DFT results

Compound	Space group	System	Method	Average volume per atom [A^3/atom]
Bi2 Mg2 Sr1	P$\bar{3}$m1, trigonal	-	r2SCAN	32.0
F6 Fe1 Rb3	Fm$\bar{3}$m, cubic	-	PBE+U	19.7
Co2 Li1 Na1 O4	Pmm2, orthorhombic	uniaxially strained by -2.4% along [001]	PBEsol	9.3
As3 In5 P2	R3m, rhombohedral	-	PET-OMAD-S (machine-learned potential)	27.1